Calculated properties

r2SCAN run on Na3CuF5 in C2/c finished: density = 3.33 g/cm³, energy above competing phases = 88 meV/atom, cohesive energy = 3.80 eV/atom
r2SCAN+U run on Ag2 Cr1 F6 in P1, No. 1 finished: density = 4.94 g/cm³, energy above competing phases = 37 meV/atom
r2SCAN run on Mn1 N3 Sr3 in P6_3/m, No. 176 finished: density = 4.49 g/cm³, energy above competing phases = -35 meV/atom, cohesive energy = 4.17 eV/atom, states at Fermi level = 0.45 per eV per atom
PBE run on Fe1 H8 Sr1 in Cmcm, No. 63, no spin finished: density = 2.93 g/cm³, cohesive energy = 2.66 eV/atom